Calculated properties

formula, symmetry, theory, cell volume per atom [Å^3/atom]
Al5As4Bi, No. 82, r2SCAN+D3(BJ), 24.2